Computed values

Within HSE06, Sn2Ge4Se2Te3S [Cm] (remark: doubtful: the cell and its end members may not have kept one structure) is found to have a formation energy referenced to the P3m1 phases of SnGe$_{2}$SeTe$_{2}$ and SnGe$_{2}$SeS$_{2}$ of 14.65 meV per atom.